Calculated properties

When Au<sub>4</sub>GaAl<sub>3</sub> (space group P4/mmm) is calculated with r2SCAN meta-GGA, the E<sub>form</sub> is -0.16 eV atom⁻¹.